Simulation summary

- ordered Cs0.2Rb0.8Br (I4/mmm): PET-OMat-S (machine-learned potential) (remark: without LO-TO splitting) highest zone-center phonon 101 cm-1
- AtBa2N2 (C2/c): PBEsol (remark: without LO-TO splitting) highest zone-center phonon 1302 cm-1
- BaRh2In5 (Immm): PBEsol (remark: without LO-TO splitting) highest zone-center phonon 241 cm-1
- BeI3Rb (C2/m): PET-OMAD-S (machine-learned potential) (remark: without LO-TO splitting) highest zone-center phonon 463 cm-1
- Hg4ZnS5 (I-4m2): PBEsol (remark: without LO-TO splitting) highest zone-center phonon 283 cm-1
- ordered K1.5Na1.5Bi (P3m1): PET-OMat-S (machine-learned potential) (remark: without LO-TO splitting) highest zone-center phonon 150 cm-1
- Co3Fe2Mn (P4/mmm): MACE-MPA-0 (machine-learned potential) (remark: without LO-TO splitting) highest zone-center phonon 258 cm-1
- ScHfAu4 (P4/mmm): PET-OMAD-S (machine-learned potential) (remark: without LO-TO splitting) highest zone-center phonon 231 cm-1
- La2AlSi (Amm2): PBEsol+SOC (remark: without LO-TO splitting) highest zone-center phonon 341 cm-1
- MnFe4 (I4/mmm): PET-OMat-S (machine-learned potential) (remark: without LO-TO splitting) highest zone-center phonon 288 cm-1
- AgCuLa2 (Pmn2_1): PBEsol (remark: without LO-TO splitting) highest zone-center phonon 142 cm-1
- Al6La2Pd (P-3m1): PET-OMAD-S (machine-learned potential) (remark: without LO-TO splitting) highest zone-center phonon 339 cm-1